First-principles data

lutetium niobate (LuNbO4) in P-4m2 by GW (G0W0@PBE) (remark: doubtful: the step to a band edge, which was taken from another method's bands, may not hold here) -> theoretical band gap 1.19 eV
RuAg in R-3m by DFT-LDA -> theoretical band gap 0.00 eV
Al3SSe2, atomically thin sheet by DFT (PBEsol) -> theoretical band gap 1.91 eV
Ag2AlCo in P3m1, spins ferromagnetic by DFT (PBEsol) -> theoretical band gap 0.00 eV